First-principles data

crystal & space group & method & remark & result \\
\hline
MoNiPdPt & P4mm & r2SCAN & - & elastic tensor component C$_{11}$ 399 GPa; elastic tensor component C$_{12}$ 130 GPa; elastic tensor component C$_{13}$ 194 GPa; elastic tensor component C$_{33}$ 301 GPa; elastic tensor component C$_{44}$ 118 GPa; elastic tensor component C$_{66}$ 62.7 GPa \\
ScVP & Pnma & r2SCAN & - & elastic tensor component C$_{11}$ 268 GPa; elastic tensor component C$_{12}$ 95.9 GPa; elastic tensor component C$_{13}$ 65.4 GPa; elastic tensor component C$_{22}$ 212 GPa; elastic tensor component C$_{23}$ 75.1 GPa; elastic tensor component C$_{33}$ 286 GPa \\
calcium sulfite & P2$_{1}$/m, monoclinic & r2SCAN & - & elastic tensor component C$_{11}$ 160 GPa; elastic tensor component C$_{12}$ 44.4 GPa; elastic tensor component C$_{13}$ 44.7 GPa; elastic tensor component C$_{22}$ 149 GPa; elastic tensor component C$_{23}$ 33.1 GPa; elastic tensor component C$_{33}$ 128 GPa \\
TiMn3Pd12 & P4/mmm & r2SCAN & - & elastic tensor component C$_{11}$ 216 GPa; elastic tensor component C$_{12}$ 144 GPa; elastic tensor component C$_{13}$ 146 GPa; elastic tensor component C$_{33}$ 214 GPa; elastic tensor component C$_{44}$ 91.5 GPa; elastic tensor component C$_{66}$ 92.2 GPa \\
BaMg$_{3}$Sn$_{2}$ & C2/m, monoclinic & r2SCAN & - & elastic tensor component C$_{11}$ 70.7 GPa; elastic tensor component C$_{12}$ 16.1 GPa; elastic tensor component C$_{13}$ 26.8 GPa; elastic tensor component C$_{22}$ 85.1 GPa; elastic tensor component C$_{23}$ 21.5 GPa; elastic tensor component C$_{33}$ 61.5 GPa \\
Ba6TeSe2S3 & C2/m & r2SCAN+rVV10 & - & elastic tensor component C$_{46}$ -5.7 GPa \\
La$_{3}$Rh$_{2}$Ge$_{4}$ & C2/m, monoclinic & r2SCAN & - & elastic tensor component C$_{46}$ 3.2 GPa \\
Na$_{3}$B$_{6}$O$_{10}$Br & Pnma, orthorhombic & r2SCAN & - & elastic tensor component C$_{11}$ 135 GPa; elastic tensor component C$_{12}$ 14.2 GPa; elastic tensor component C$_{13}$ 11.2 GPa; elastic tensor component C$_{22}$ 119 GPa; elastic tensor component C$_{23}$ 46.5 GPa; elastic tensor component C$_{33}$ 52.5 GPa \\
Ba$_{7}$Rh$_{2}$Ag$_{2}$ & P$\bar{1}$, triclinic & r2SCAN & - & elastic tensor component C$_{45}$ 1.3 GPa; elastic tensor component C$_{46}$ 0.8 GPa; elastic tensor component C$_{56}$ 1.8 GPa \\
La$_{8}$Zn$_{2}$Si & C2/m, monoclinic & r2SCAN & - & elastic tensor component C$_{44}$ 21.9 GPa; elastic tensor component C$_{55}$ 6.8 GPa; elastic tensor component C$_{66}$ 14.4 GPa; elastic tensor component C$_{15}$ -3.4 GPa; elastic tensor component C$_{25}$ -2.8 GPa; elastic tensor component C$_{35}$ 0.9 GPa \\
Ni$_{3}$Cu & C2/m, monoclinic & r2SCAN & - & elastic tensor component C$_{44}$ 116 GPa; elastic tensor component C$_{55}$ 93.0 GPa; elastic tensor component C$_{66}$ 68.0 GPa; elastic tensor component C$_{15}$ 16.7 GPa; elastic tensor component C$_{25}$ 29.5 GPa; elastic tensor component C$_{35}$ -47.0 GPa \\
Ca2GeP2 & Cmc21 & r2SCAN & elastically unstable & elastic tensor component C$_{44}$ 31.0 GPa; elastic tensor component C$_{55}$ 32.8 GPa; elastic tensor component C$_{66}$ -22.7 GPa \\